Calculated properties

hybrid DFT (HSE06) run on monoclinic HfO2 in P21/c, La on Hf's site next to Sc on Hf's site, charge -1, spin 1/2, about C1 symmetry, nucleus: La with 7 O at 2.23 to 2.47 Å, part of the defect, 2.35 Å from the atom with the most spin (remark: this charge is never the stable one) finished: net spin within the atom's Voronoi cell = 0.024 electrons, s-orbital spin population in the atom's PAW sphere = 0.003 electrons, net p-electron spin within the atom's projector augmented-wave sphere = 0.015 electrons, d-projected spin magnetization within the atom's PAW sphere = 0.005 electrons, f-projected spin magnetization within the atom's PAW sphere = 0.003 electrons